Task: estimate the TM result for orthorhombic NbIr(100) surface in Pmma (13.7 Å film).
Answer: workfunction 4.32 eV

Task: estimate the WC result for a neutral Al-on-Hf antisite in tetragonal HfCoAl5 in P4/mmm (28-atom cell, from the pure elements) (remark: doubtful: it includes the strain energy of another functional's geometry).
Answer: defect formation energy 2.18 eV